At the r²SCAN level, the (101) NaCu2Ga8 surface (space group I4/mmm, No. 139) shows an E_vac − EF of 3.74 eV.
According to r²SCAN, the (131) ErWB4 surface (space group Cmmm, No. 65) has an E_vac − EF of 4.11 eV.
According to r²SCAN, the (100) silver(I,III) oxide surface (space group C2/m, No. 12) has an E_vac − EF of 5.80 eV.
At the r²SCAN level, the (113) ErScNb2Ru4 surface (space group P4/mmm, No. 123) shows an E_vac − EF of 3.81 eV.
At the r²SCAN level, the (100) surface of SrOs3RhB4 (space group P2) shows an E_vac − EF of 3.06 eV.
At the r²SCAN level, the (301) Mo3B2 surface (space group P4/mbm, No. 127) shows an E_vac − EF of 4.50 eV.
According to r²SCAN, the (111) SmNiB4 surface (space group Cmmm, No. 65) (nonmagnetic calculation) has an E_vac − EF of 3.85 eV.
At the r²SCAN level, the (10-10) WRu3 surface (space group P63/mmc, No. 194) shows an E_vac − EF of 4.76 eV.